DFT results

LuRbSe2 in R-3m, (11-20) surface plane, 8.3 Å thick layer by DFT-PBE => avg. NN distance rNN 2.900 Å, slab thickness between the outermost nuclei 7.030 Å, shortest interatomic distance d_min 2.661 Å